Computed values

Task: estimate the r2SCAN on r2SCAN+rVV10 geometries result for a surface Al atom (bonded to F and 3 N; 1.7 Å below the adsorbate-free surface's top heavy atom; one of 3 alike) beside intact adsorbed SiMe3(NMe2) on (0001) surface of AlN with three fluorine atoms for every four outermost aluminum atoms (coverage 1.00 per nm²) (remark: the slab has an unscreened polarization field; a bond of the surface opens).
Answer: Bader atomic charge q(Al) in the electronic ground state 2.43 e, Al Bader charge (core-hole state, incl. hole charge) 2.78 e and difference between the highest and lowest initial-state Al 2p3/2 shifts of like atoms 0.24 eV